First-principles data

At the r2SCAN+rVV10//rev-vdW-DF2 level, an adsorbed Cl atom on the Si-terminated NiSi2(111) surface precovered with 1.7 PF3/nm² (1.15 nm² cell) (remark: the same calculation in rev-vdW-DF2 missed its lab check on clean surfaces; an adsorbed state may be short-lived) shows an E_ads (negative if bound) of -3.75 eV and a change in E_ads with respect to the pristine surface (positive = less strongly bound) of -0.08 eV.

At the r2SCAN+rVV10//rev-vdW-DF2 level, Co(CO)3(NO) on CO-covered, Si-terminated CoSi2(111) (CO coverage 3.6 nm⁻²) (1.12 nm² cell) (remark: the same calculation in rev-vdW-DF2 missed its lab check on clean surfaces) shows an E_ads (negative if bound) of -0.83 eV.

At the rev-vdW-DF2 level, HCOOH(ads) on Ru(0001) at a preadsorbed TMM coverage of 2.9 nm⁻² (1.02 nm² cell, tmm: trimethylenemethane) (remark: this method missed its lab check on clean surfaces) shows an E_ads (negative if bound) of -0.52 eV and a change in E_ads with respect to the pristine surface (positive = less strongly bound) of 0.32 eV.

According to rev-vdW-DF2, Si2H6 adsorbate on the Si-terminated (011) surface of PtSi (axis setting b < a < c) precovered with 15.8 Si atoms per nm² (1.58 nm² cell) (remark: this method missed its lab check on clean surfaces; the search may have missed a lower arrangement of the layer) has an E_ads (negative if bound) of -0.42 eV and a change in E_ads with respect to the pristine surface (positive = less strongly bound) of -0.07 eV.

According to r2SCAN+rVV10, CF2 on hydroxylated MgO(111) (13.1 μ-OH per nm²) (coverage 1.09 per nm², intact) (remark: not checked against measurements; at best metastable, as a reacted form is lower in r2SCAN+rVV10) has an adsorption energy E_ads (negative = exothermic) of -0.77 eV.

According to r2SCAN+rVV10//rev-vdW-DF2, Co(CH2CHCH2)(CO)3 adsorbed on Co/Si-terminated CoSi(100) precovered with 15.4 H per nm² (1.56 nm² cell) (remark: the same calculation in rev-vdW-DF2 missed its lab check on clean surfaces; an adsorbed state may be short-lived; the slab's lower magnetic state isn't used) has an E_ads (negative if bound) of -0.99 eV.

At the r2SCAN+rVV10//rev-vdW-DF2 level, N2O adsorbed on Ir(111) precovered with 1.9 (Cp) per nm² (1.61 nm² cell) (remark: the same calculation in rev-vdW-DF2 missed its lab check on clean surfaces; the layer rearranges into a lower form than its reference) shows an E_ads (negative if bound) of -1.04 eV.

According to optB88-vdW//rev-vdW-DF2, adsorbed atomic I on Ni/Si-terminated, (111)-oriented NiSi predosed with O to a coverage of 13.0 × 10¹⁴ atoms/cm² (1.16 nm² cell) (remark: the same calculation in rev-vdW-DF2 missed its lab check on clean surfaces; the surface itself rearranges; the layer rearranges into a lower form than its reference; may include a further rebuilding of the surface) has an E_ads (negative if bound) of -1.55 eV and a change in E_ads with respect to the pristine surface (positive = less strongly bound) of 1.25 eV.

According to optB88-vdW//rev-vdW-DF2, MoCl4 on the Si-terminated tetragonal MoSi2(112) surface at an initial H coverage of 7.3 atoms/nm² (1.24 nm² cell) (remark: the same calculation in rev-vdW-DF2 missed its lab check on clean surfaces) has an E_ads (negative if bound) of -2.01 eV.

At the optB88-vdW//rev-vdW-DF2 level, SiH2I2 on CO-covered, Si-terminated Mo3Si(110) (CO coverage 3.0 nm⁻²) (1.35 nm² cell) (remark: the same calculation in rev-vdW-DF2 missed its lab check on clean surfaces; it may split as it lands) shows an E_ads (negative if bound) of -1.70 eV.

According to optB88-vdW//rev-vdW-DF2, HCHO adsorbed on Rh(111) precovered with 1.3 hfac per nm² (1.57 nm² cell, hfac: hexafluoroacetylacetonate) (remark: the same calculation in rev-vdW-DF2 missed its lab check on clean surfaces) has an E_ads (negative if bound) of -1.21 eV.

According to rev-vdW-DF2//r2SCAN+rVV10, MgCp2 adsorbed on a free monolayer of WS2 (coverage 0.72 per nm², intact) (remark: not checked against measurements) has an adsorption energy E_ads (negative = exothermic) of -0.49 eV.

According to RPBE-D3//r2SCAN+rVV10, CF4 adsorbed on hydroxylated monoclinic HfO2(001) with 7.6 × 10¹⁴ bridging OH per cm² (coverage 0.95 per nm², intact) (remark: not checked against measurements) has an adsorption energy E_ads (negative = exothermic) of -0.16 eV.

According to r2SCAN+rVV10//rev-vdW-DF2, Al(C2H5)2(acac) on Al-terminated NiAl(100) (acac: acetylacetonate) (remark: the same calculation in rev-vdW-DF2 missed its lab check) has an E_ads (negative if bound) of -3.56 eV and a formation energy referenced to solid Al and gas-phase CH4, H2O and H2 of 3.58 eV.

According to rev-vdW-DF2, RuO4 adsorbed on Ru/Si-terminated CsCl-type RuSi(110) precovered with 14.4 Si per nm² (0.97 nm² cell) (remark: this method missed its lab check on clean surfaces; the surface itself rearranges; the layer rearranges into a higher form than its reference, and a lower one may exist; it may split as it lands) has an E_ads (negative if bound) of -7.97 eV and a change in E_ads with respect to the pristine surface (positive = less strongly bound) of -3.23 eV.

At the HSE06-D3//r2SCAN+rVV10 level, O2 on an initially clean (110) surface of GaP (coverage 0.80 per nm², intact) (remark: the same calculation in r2SCAN+rVV10 missed its lab check; at best metastable, as a reacted form is lower in r2SCAN+rVV10) shows an adsorption energy E_ads (negative = exothermic) of -0.60 eV.

According to rev-vdW-DF2, AlCl3 adsorbed on Al-terminated RuAl(100) precovered with 1.9 tmm per nm² (1.07 nm² cell, tmm: trimethylenemethane) (remark: this method missed its lab check on clean surfaces) has an E_ads (negative if bound) of -2.57 eV and a change in E_ads with respect to the pristine surface (positive = less strongly bound) of -0.03 eV.

At the optB88-vdW//rev-vdW-DF2 level, Pt(111) with adsorbed Pt(PF3)4 (remark: the same calculation in rev-vdW-DF2 missed its lab check) shows an E_ads (negative if bound) of -0.80 eV and a formation energy referenced to solid Pt and gas-phase HF, PH3 and H2 of -8.58 eV.

At the rev-vdW-DF2 level, HI adsorbed on Si-terminated MnP-structured RhSi(011) (b < a < c) precovered with 8.8 I nm⁻² (1.58 nm² cell) (remark: this method missed its lab check on clean surfaces) shows an E_ads (negative if bound) of -0.32 eV.

According to HSE06-D3//r2SCAN+rVV10, SiMe3(NHSiMe3) adsorbed on fluorinated anatase TiO2(101), with 5.2 terminal F and 5.2 bridging F per nm² (coverage 0.86 per nm², intact) (remark: not checked against measurements; the program warned about an electronic state; the gap nearly closes, so it's sensitive to the cell and method) has an adsorption energy E_ads (negative = exothermic) of -0.67 eV.

According to RPBE-D3//r2SCAN+rVV10, ZrCp(NMe2)3 adsorbed on bare β-Ga2O3(010) (coverage 0.73 per nm², intact) (remark: not checked against measurements; the surface is metastable, as it has a lower form; a bond of the surface opens) has an adsorption energy E_ads (negative = exothermic) of -3.96 eV.

At the RPBE-D3//r2SCAN+rVV10 level, MoCl5 on hydroxylated hexagonal La2O3(0001) at 10.0 OH nm⁻² (coverage 0.83 per nm², intact) (remark: not checked against measurements; one of several forms of this termination; the surface is metastable, as it has a lower form; a bond of the surface opens) shows an adsorption energy E_ads (negative = exothermic) of -4.02 eV.

At the HSE06-D3//r2SCAN+rVV10 level, OH on fluorinated cubic bixbyite Y2O3(111) at 9.3 F nm⁻² (coverage 0.52 per nm², intact) (remark: not checked against measurements; the program warned about an electronic state; a self-trapped state could be lower; the gap nearly closes, so it's sensitive to the cell and method; one of several forms of this termination; a bond of the surface opens) shows an adsorption energy E_ads (negative = exothermic) of -0.77 eV.

At the RPBE//rev-vdW-DF2 level, Al(CH3)2Cl adsorbed on the mixed aluminum/rhodium-terminated (110) face of RhAl already carrying 15.8 aluminum adatoms per square nanometer (1.01 nm² cell) (remark: the same calculation in rev-vdW-DF2 missed its lab check on clean surfaces) shows an E_ads (negative if bound) of -0.48 eV and a change in E_ads with respect to the pristine surface (positive = less strongly bound) of 0.07 eV.